First-principles data

Cl substituting for Si at the (112)[1-10] symmetric tilt grain boundary in C11b WSi2, one solute atom per 0.82 nm²; RPBE (remark: not checked against measurements); free-surface minus interface segregation energy per solute atom (Rice-Wang, negative = embrittling), with the most stable site on either fracture surface: -3.17 eV
P substituting for Cu at the Σ5 (310)[001] symmetric tilt grain boundary in θ-CuAl$_{2}$, one solute atom per 0.91 nm²; RPBE (remark: not checked against measurements); free-surface minus interface segregation energy per solute atom (Rice-Wang, negative = embrittling), with the most stable site on either fracture surface: -0.73 eV
Al at the coincidence boundary between Mo (001) and TiN (001), one solute atom per 0.79 nm², matched at 8:9 surface cells, rotated by 45°, TiN strained by -0.7% and -0.7%; r2SCAN (remark: this method missed its lab check; an idealized interface, with no sites tried inside the TiN); Rice-Wang embrittlement energy per solute atom, signed negative for embrittlers and positive for cohesion enhancers, solute ending up on the Mo fracture surface: -0.13 eV; change in work of separation per unit area (solute on the Mo fracture surface): -0.03 J m⁻²
P impurity in the Σ7 (0001) twist GB of hcp Ru, one solute atom per 1.33 nm²; PBEsol (remark: only its sign in r2SCAN was checked against measurements); Δ(2γ_int) per solute atom in the Rice-Wang model, solute in the as-cleaved position (negative = embrittling): -0.72 eV
P impurity at the Σ9 (221)[1-10] symmetric tilt grain boundary in face-centered cubic Ir, one solute atom per 0.89 nm²; r2SCAN (remark: only its sign was checked against measurements); Δ(2γ_int) per solute atom in the Rice-Wang model, solute in the as-cleaved position (negative = embrittling): -1.43 eV; change in ideal work of separation per area, solute remaining where cleavage leaves it: -0.26 J m⁻²
P at the coincidence interface of Rh(111) with Si-terminated 3C-SiC(111), one solute atom per 0.75 nm², matched at 4:3 surface cells, rotated by 30°, SiC strained by 0.7% and 0.7%; RPBE (remark: the same calculation in r2SCAN missed its lab check; an idealized interface, with no sites tried inside the SiC; the conductor would break within itself first; includes a transfer of charge that parted faces wouldn't have); Rice-Wang ΔW$_{sep}$ per solute, solute retained on the cleaved SiC surface (< 0 embrittling): -1.30 eV
zirconium at the coincidence-lattice interface between the (111) face of Cu and the (0001) face of Ru, one solute atom per 0.72 nm², matched at 13:12 surface cells, rotated by 16.1°, Ru strained by -2.7% and -2.7%; r2SCAN (remark: this method missed its lab check; an idealized interface, with no sites tried inside the Ru; the conductor would break within itself first); Rice-Wang embrittlement energy per solute atom, signed negative for embrittlers and positive for cohesion enhancers, solute ending up on the Cu fracture surface: 0.80 eV; change in work of separation per unit area (solute on the Cu fracture surface): 0.18 J m⁻²
C impurity at the Σ9 (221)[1-10] symmetric tilt grain boundary in face-centered cubic Cu, one solute atom per 0.77 nm²; RPBE (remark: only its sign in r2SCAN was checked against measurements); free-surface minus interface segregation energy per solute atom (Rice-Wang, negative = embrittling), with the most stable site on either fracture surface: 0.15 eV
N impurity at the bcc-Mo Σ11(113)[1-10] STGB, one solute atom per 0.99 nm²; PBEsol (remark: only its sign in r2SCAN was checked against measurements); free-surface minus interface segregation energy per solute atom (Rice-Wang, negative = embrittling), with the most stable site on either fracture surface: -0.12 eV
Mn at the coincidence interface of Cu(111) with cubic (3C) SiC(111) terminated by Si, one solute atom per 0.72 nm², matched at 13:9 surface cells, rotated by 13.9°, SiC strained by -1.4% and -1.4%; RPBE (remark: the same calculation in r2SCAN missed its lab check; an idealized interface, with no sites tried inside the SiC; the conductor would break within itself first; includes a transfer of charge that parted faces wouldn't have); Rice-Wang ΔW$_{sep}$ per solute, solute retained on the cleaved SiC surface (< 0 embrittling): 0.00 eV
NiAl (CsCl prototype), Σ5 (310)[001] symmetric tilt GB, Ru on Ni site, one solute atom per 0.78 nm²; r2SCAN (remark: not checked against measurements; the host has moments that may be an artifact); free-surface minus interface segregation energy per solute atom (Rice-Wang, negative = embrittling), with the most stable site on either fracture surface: 0.15 eV; areal change in separation energy caused by the solute, for the most favorable site on either fracture surface: 0.03 J m⁻²; E$_{seg}$^FS (substitutional in bulk NiAl → lowest-energy site on either fracture surface, negative = bound): -0.25 eV
Ni segregant at the N-terminated Cu(111)/WC-type TaN(0001) coincidence interface, one solute atom per 0.66 nm², matched at 4:3 surface cells, rotated by 30°, TaN strained by -0.6% and -0.6%; r2SCAN (remark: this method missed its lab check; an idealized interface, with no sites tried inside the TaN; the fracture surfaces are metastable); Rice-Wang embrittlement energy per solute atom, signed negative for embrittlers and positive for cohesion enhancers, solute ending up on the Cu fracture surface: 0.18 eV; change in work of separation per unit area (solute on the Cu fracture surface): 0.04 J m⁻²